Calculated properties

Na8SiO6 (0001) surface (space group P63cm, no. 185) by r2SCAN meta-GGA (remark: may be polar) → specific surface energy 0.65 J/m^2
Ba3Pt2Bi7 (space group P2/m), (11-3) surface by r²SCAN+rVV10 → specific surface energy 0.53 J/m^2
Na14Cd3Sb4O20 (1 0 0) surface (space group P-1, no. 2) by r2SCAN meta-GGA (remark: may be polar) → specific surface energy 0.83 J/m^2
Al2Mo3N6 (11-20) surface (space group P6322, no. 182) by r2SCAN meta-GGA → specific surface energy 2.75 J/m^2